First-principles data

According to r2SCAN, AcThB2C2 in C2/m has a volume of 16.9 Å³ per atom.
According to r2SCAN+rVV10, VP in Fm-3m, #225 has a ρ of 4.69 g cm⁻³ and an E_coh per atom of 4.86 eV per atom. In the lab, VP (hexagonal, P63/mmc) shows a density of 5 g/cm³ (theoretical density).
At the r2SCAN level, 2H-AuAlO2 in P63/mmc shows a volume of 11.1 Å³ per atom.
At the r2SCAN level, ordered Hf0.5Ti0.5NiP in Pmn21, #31 shows a net spin moment of 0.00 μB per atom.
According to RPBE, the (111) facet of Rh (120 °C, 100 Pa) has a minimum exchange energy with the second layer of 0.00 eV, an E_act for O + H of 1.20 eV and an activation energy for OH + H of 0.82 eV.
According to r2SCAN+rVV10, the (001) surface of Th3AsO5 in C2/m has a vacuum work function of 5.98 eV.
According to ΔSCF r2SCAN with transition dipole from the orbitals, OV⁰ in 3C-SiC at (0, 0, −1)% strain has an inverse radiative decay rate of 27.6 ns.
According to PBE, the B-type NiSi2 contact to 3 × 10²⁰ cm⁻³ doped Si with 1/3 monolayer of Al in atomic plane 0 has a work of separation W_sep of 2.30 J m-2.
At the HSE06 configuration-coordinate curves (equal parabolas), with PBE+U band edges corrected to HSE06 level, strontium in Ga32In4N36 shows a hole-capture barrier energy of 0.184 eV.
At the r2SCAN+rVV10 level, Hf2ReAl in Fm-3m shows a calculated band gap of 0.00 eV.
According to PBE, the (001) surface of Hf2Re in I4/mmm has a vacuum work function of 3.60 eV.
According to HSE06, LiTlCl4 in P21/c has a calculated band gap of 3.00 eV.
According to r2SCAN+rVV10, the (100) surface plane of hafnon (HfSiO4) has a surface energy γ of 1.37 J m-2.
At the r2SCAN level, the (100) surface plane of Gd3SnC in Pm-3m, #221 shows an energy barrier for H2 dissociation from the molecularly adsorbed state (r²SCAN) of 0.05 eV, a DFT-r2SCAN reaction barrier for H2 dissociation starting from the free molecule and clean surface of 0.00 eV, a r²SCAN co-adsorption energy of adjacent H2 fragments of -2.69 eV, an E_TS for H2 dissociation in r2SCAN of -0.13 eV and a r2SCAN molecular adsorption energy of H2 of -0.18 eV.
According to our DFT code (r2SCAN), a crystal of GaP grown at anion share 0.5 and a temperature of 500 °C, with magnesium doping of 10^18.7 per cm³ has a log₁₀ of the valence-band hole concentration in cm⁻³ of 18.69, an acceptor ionization energy of 0.0392 eV and a thermodynamic supersaturation of 0.459 eV.
According to Quantum ESPRESSO (PBE, charged gate), H|Si2|Br at +1% strain with 16×10¹² holes per cm² has a gate electrode voltage of -1.42 V and a capacitance-equivalent thickness (CET) of 1.73 nm.